Computed values

Within HSE06 on r2SCAN geometries, a Ga atom (with a share of the trapped electrons; neighbours O at 1.87, 1.96 and 1.98 Å; nearest metal Ga at 2.68 Å; 1.61 Å from the defect) at an O vacancy (charge 0; the missing O was bonded to 3 Ga; nearest metals Ga at 1.6 Å, Ga at 1.8 Å, Ga at 2.1 Å, Ga at 3.1 Å and Ga at 3.3 Å) in amorphous Ga2O3 (remark: such values missed their lab check; a learned potential made the glass) is found to have a quadrupole coupling C_Q of ⁷¹Ga of -21.6 MHz and a field-gradient asymmetry η of 0.55.

Within HSE06 on r2SCAN geometries, a Ga atom (bonded to 4 O; 3.81 Å from the defect) at an O vacancy with one H 2.9 Å away (charge -1; as H on metal; the missing O was bonded to 1 In, 1 Ga and 2 Zn; the metals nearest to the vacant site are Ga at 1.7 Å, In at 1.9 Å, Zn at 2.2 Å, Zn at 2.3 Å and In at 3.6 Å) in amorphous phase of In-Ga-Zn-O with 3:2:1 cation stoichiometry (remark: such values missed their lab check; a learned potential made the glass; it may ionize in a larger cell; metals trap two of the electrons, and in HSE06 such forms are almost never as stable as charge +1; the sign means little, as η is near 1) is found to have a quadrupole coupling C_Q of ⁷¹Ga of -12.0 MHz.

Within r2SCAN, a Ga atom (bonded to 4 O; 3.90 Å from the defect) at interstitial H (charge +1; as a hydroxyl; nearest metals Ga at 2.4 Å, Ga at 2.5 Å, In at 2.7 Å, Ga at 2.9 Å and Ga at 3.0 Å) in amorphous In-Ga-Zn oxide (In:Ga:Zn = 2:3:1) (remark: such values missed their lab check; a learned potential made the glass) is found to have a quadrupole coupling C_Q of ⁷¹Ga of 17.0 MHz and a field-gradient asymmetry η of 0.74.

Within r2SCAN, a Ga atom (bonded to 4 O; 3.52 Å from the defect) at interstitial H (charge +1; as a hydroxyl; nearest metals Ga at 2.4 Å, In at 2.6 Å, In at 2.7 Å, In at 3.0 Å and Ga at 3.1 Å) in amorphous ternary oxide containing indium and gallium in a mole ratio of 1 to 2 (remark: such values missed their lab check; a learned potential made the glass) is found to have a quadrupole coupling C_Q of ⁷¹Ga of -8.1 MHz and a field-gradient asymmetry η of 0.19.

Within LAK on r2SCAN geometries, a Ga atom (bonded to 5 O; 3.38 Å from the defect) at an O vacancy with one H 2.9 Å away (charge -1; as H on metal; the missing O was bonded to 3 Ga; the metals nearest to the vacant site are Ga at 1.6 Å, Ga at 1.6 Å, Ga at 2.1 Å, Ga at 3.4 Å and Ga at 3.4 Å) in amorphous Ga-Zn oxide (Ga:Zn = 5:1) (remark: such values missed their lab check; a learned potential made the glass; metals trap two of the electrons) is found to have a quadrupole coupling C_Q of ⁷¹Ga of 3.4 MHz.

Within r2SCAN, a Ga atom (with a share of the trapped electrons; neighbours O at 1.90, 1.95 and 1.95 Å; nearest metal Ga at 2.50 Å; 1.09 Å from the defect) at an O vacancy with one H 3.0 Å away (charge -1; as H on metal; the missing O was bonded to 2 Ga and 2 Zn; the metals nearest to the vacant site are Ga at 1.1 Å, Ga at 1.7 Å, Zn at 2.5 Å, Ga at 3.2 Å and Zn at 3.4 Å) in amorphous ternary oxide containing gallium and zinc in a mole ratio of 2 to 1 (remark: such values missed their lab check; a learned potential made the glass; metals trap two of the electrons; includes a lasting rearrangement of the glass) is found to have a quadrupole coupling C_Q of ⁷¹Ga of -25.9 MHz and a field-gradient asymmetry η of 0.63.

A Ga atom (bonded to 5 O at 1.86 to 2.08 Å) in amorphous ternary oxide containing gallium and zinc in a mole ratio of 1 to 1 (pristine, quenched model 4) was studied in HSE06 on r2SCAN geometries (remark: such values missed their lab check; a learned potential made the glass), where its quadrupole coupling C_Q of ⁷¹Ga equals 7.1 MHz.

A Ga atom (bonded to 5 O; to 4 O without the defect; 3.76 Å from the defect) at an O vacancy with two H 4.0 and 5.8 Å away (charge +2; as one H on metal and a hydroxyl; the missing O was bonded to 3 Ga; the metals nearest to the vacant site are Ga at 2.1 Å, Ga at 2.2 Å, Ga at 2.6 Å, Ga at 2.8 Å and Ga at 3.0 Å) in amorphous In-Ga oxide (In:Ga = 1:5) was studied in LAK on r2SCAN geometries (remark: such values missed their lab check; a learned potential made the glass; includes a lasting rearrangement of the glass), where its quadrupole coupling C_Q of ⁷¹Ga equals 16.2 MHz.

Within LAK on r2SCAN geometries, a Ga atom (bonded to 4 O; 3.94 Å from the defect) at an O vacancy holding one H (charge +1; as H on metal; the missing O was bonded to 2 In and 1 Ga; nearest metals In at 1.9 Å, In at 2.1 Å, Ga at 2.8 Å, Zn at 3.3 Å and Ga at 3.4 Å) in amorphous phase of In-Ga-Zn-O with 1:3:2 cation stoichiometry (remark: such values missed their lab check; a learned potential made the glass) is found to have a quadrupole coupling C_Q of ⁷¹Ga of 16.9 MHz.

A Ga atom (bonded to 4 O; 3.94 Å from the defect) at an O vacancy (charge +2; the missing O was bonded to 4 In; nearest metals In at 1.8 Å, In at 2.3 Å, In at 2.5 Å, In at 2.8 Å and Ga at 3.5 Å) in amorphous ternary oxide containing indium and gallium in a mole ratio of 2 to 1 was studied in HSE06 on r2SCAN geometries (remark: such values missed their lab check; a learned potential made the glass; includes a lasting rearrangement of the glass), where its quadrupole coupling C_Q of ⁷¹Ga equals 23.4 MHz.

Within HSE06 on r2SCAN geometries, a Ga atom (bonded to 4 O; 2.44 Å from the defect) at interstitial H (charge -1; as a hydroxyl; nearest metals Ga at 2.4 Å, In at 2.7 Å, Ga at 3.0 Å, Ga at 3.3 Å and Ga at 3.4 Å) in amorphous phase of In-Ga-Zn-O with 1:4:1 cation stoichiometry (remark: such values missed their lab check; a learned potential made the glass; metals trap two of the electrons, and in HSE06 such forms are almost never as stable as charge +1; includes a lasting rearrangement of the glass; the sign means little, as η is near 1) is found to have a quadrupole coupling C_Q of ⁷¹Ga of 14.2 MHz.

A Ga atom (bonded to 4 O at 1.85 to 1.90 Å) in amorphous phase of In-Ga-Zn-O with 1:3:6 cation stoichiometry (pristine, quenched model 8) was studied in HSE06 on r2SCAN geometries (remark: such values missed their lab check; a learned potential made the glass), where its quadrupole coupling C_Q of ⁷¹Ga equals -17.7 MHz.